Computed values

When an O atom (in C3H9O3Si; bonded to O and C; accepting an H bond from O) of the adsorbed product of the step O-SiMe3* + O3 → O-SiMe2(OOOMe)* (earlier: SiMe3(NMe2) binds at O-H and loses NMe2 as HNMe2) on α-cristobalite SiO2(101) with 4.9 single silanols per nm² (coverage 0.61 per nm²) is calculated with r2SCAN+rVV10 (remark: the product may have lower forms), the internuclear distance of the oxygen-oxygen bond is 1.43 Å, the O-C bond distance is 1.43 Å, the d(H···A) of the H-bond accepted from O is 1.76 Å and the vertical position with respect to the top non-H surface atom prior to adsorption is 1.3 Å.